DFT results

When Pd7 Sn3 in C2/m, no. 12 is calculated with PBEsol (remark: without LO-TO splitting), the highest phonon wavenumber at q = 0 (without LO–TO splitting) is 201 cm-1.